Calculated properties

r2SCAN gives Si on In's site at the In core of the 30° Shockley partial in cubic InP (F-43m) (Burgers vector 1/6⟨112⟩, line along ⟨110⟩, glide plane (111), core structure: glide set, with its core atoms paired along the line, one defect per 16.7 Å of line) (remark: this method missed its lab check in Si; includes the potential of a charged line, which depends on the cell) a defect–dislocation interaction energy, attraction counted as positive, Fermi energy 0.56 eV above the valence band edge of 0.71 eV and a defect–dislocation interaction energy, attraction counted as positive, Fermi energy 1.01 eV above the valence band edge of 0.71 eV.
r2SCAN on PBEsol geometries predicts that Fe on Mo's site at the 1/2⟨111⟩ edge dislocation in cubic Mo (Im-3m) (1/2⟨111⟩(110) slip system, dislocation line along ⟨112⟩, one defect every 7.7 Å along the dislocation) (remark: this method missed its lab check in other metals; relaxed with another moment than this method's) has a binding energy to the dislocation (positive = attractive) of 0.79 eV.
HSE06 on r2SCAN geometries gives Be on Ga's site at the Ga core of the 30° Shockley partial in cubic GaAs (F-43m) (Burgers vector 1/6⟨112⟩, line along ⟨110⟩, glide plane (111), core structure: glide set, with its core atoms paired along the line, one defect per 16.0 Å of line) (remark: the same calculation in r2SCAN missed its lab check in Si; includes the potential of a charged line, which depends on the cell) a binding energy to the dislocation (positive = attractive) for a mid-gap Fermi level, charge state +1 at the core and -1 in the bulk of 0.20 eV and a binding energy to the dislocation in charge state -1 (positive = attractive) of -0.10 eV.
PBEsol gives Ta on Al's site at the 1/2⟨110⟩ 60° dislocation in cubic Al (Fm-3m) (1/2⟨110⟩(111) slip system, dislocation line along ⟨110⟩, one defect every 8.5 Å along the dislocation) (remark: the same calculation in r2SCAN missed its lab check; only the best place tried, as it's hardly bound or is repelled) a binding energy to the dislocation (positive = attractive) of -0.01 eV.
RPBE on PBEsol geometries gives interstitial W at the 1/2⟨111⟩ edge dislocation in W (Im-3m) (Burgers vector 1/2⟨111⟩, line along ⟨112⟩, glide plane (110), one defect per 7.7 Å of line) (remark: the same calculation in r2SCAN missed its lab check; may not be converged with the cell's size) a binding energy to the dislocation (positive = attractive) of 8.85 eV.
RPBE on PBEsol geometries predicts that interstitial O at the prismatic ⟨a⟩ edge dislocation in hexagonal Ti (P6_3/mmc) (b = 1/3⟨11-20⟩, line direction [0001], slip plane (1-100), one defect per 9.2 Å of dislocation line) (remark: the same calculation in r2SCAN missed its lab check in other metals; may be wrong, to judge by measurements) has a binding energy to the dislocation (positive = attractive) of 0.08 eV.
HSE06 on r2SCAN geometries predicts that B on Si's site at the Lomer edge dislocation in cubic Si (Fd-3m) (Burgers vector 1/2⟨110⟩, line along ⟨110⟩, glide plane (001), core structure: 5/7 ring, one defect per 15.4 Å of line) (remark: the same calculation in r2SCAN missed its lab check; may be wrong, to judge by measurements; the crystal between the cell's cores is strongly sheared) has a binding energy to the dislocation in charge state -1 (positive = attractive) of 0.86 eV.
PBEsol predicts that interstitial H at the 1/2⟨110⟩ 60° dislocation in cubic Ir (Fm-3m) (1/2⟨110⟩(111) slip system, dislocation line along ⟨110⟩, one defect every 8.1 Å along the dislocation) (remark: the same calculation in r2SCAN missed its lab check in other metals) has a binding energy to the dislocation (positive = attractive) of 0.51 eV.